KAlRu2O6 in Imm2, +1% biaxial strain in the (001) plane; r2SCAN; maximum distance from K to its first-shell neighbors 2.568 Å; out-of-plane strain normal to (001) -0.854 %
H2 K1 O3 P1 S1 in Cm, no. 8, under biaxial strain of +3% in the (100) plane; PBEsol; maximum distance from K to its first-shell neighbors 3.235 Å; out-of-plane strain normal to (100) -2.669 %
Al1 Cu1 F8 K4 in C2/m, no. 12, under biaxial strain of -2% in the (001) plane; PBEsol; maximum distance from K to its first-shell neighbors 3.353 Å; out-of-plane strain normal to (001) 1.911 %
K1 La1 O6 Ti2 in Amm2, no. 38, uniaxial [100] strain of -1%; PBEsol; maximum distance from K to its first-shell neighbors 2.877 Å; mean lateral strain ε<sub>lat</sub> 0.331 %
As2 K2 Ni1 in Cmcm, no. 63, under biaxial strain of +2.4% in the (100) plane; LDA; maximum distance from K to its first-shell neighbors 4.048 Å; out-of-plane strain normal to (100) -1.354 %
KBiHf2O6 in Amm2, +3% biaxial strain in the (001) plane; PBE; maximum distance from K to its first-shell neighbors 3.643 Å; out-of-plane strain normal to (001) -2.382 %
RbKLa2Te4 in C2/m, +1% uniaxial strain along [001]; PBE; maximum distance from K to its first-shell neighbors 3.661 Å; mean lateral strain ε<sub>lat</sub> -0.281 %
K2 Se5 Sn2 in C2/c, no. 15, under biaxial strain of +2% in the (010) plane; PBEsol; maximum distance from K to its first-shell neighbors 4.221 Å; out-of-plane strain normal to (010) -2.466 %
KBiSn2O6 in Amm2; PBE; maximum distance from K to its first-shell neighbors 3.601 Å
potassium triselenide in Cmc2<sub>1</sub>, no. 36, under biaxial strain of -1% in the (010) plane; LDA; maximum distance from K to its first-shell neighbors 3.656 Å; out-of-plane strain normal to (010) 0.890 %